[WC] MnCu₂Ga in Fm3̄m, started as I4/mmm (remark: doubtful: it includes the strain energy of another functional's geometry): energy relative to the Fm-3m structure = 1.47 meV/atom
[mBJ] Ruddlesden-Popper Sr2TiO4 in I4/mmm, +0.5% biaxial strain in the (001) plane: hole mass (harmonic mean over directions) = 1.820 m_e
[PET-OMat-S (machine-learned potential)] Ag₃Ba₂SrAsSb₂ in Amm2 (remark: without LO-TO splitting): highest zone-center phonon = 153 cm-1
[DFT-PBEsol] InLu5N6 in C2/m: electron effective mass = 0.24 m_e
[DFT-r2SCAN] La6GdSe8 in Fm-3m (remark: without LO-TO splitting): highest zone-center phonon = 181 cm-1
[MS-B86bl] Ti₂Si₂O₇ in C2/m, +0.75% uniaxial strain along [010]: magnetic moment = 0.18 μB/atom
[rev-vdW-DF2] GeBiTe3 in P-31m: volume = 33.8 Å³/atom
[DFT-PBEsol] MnSnCl₆ in P312 (remark: not the ground state): bulk modulus = 37 GPa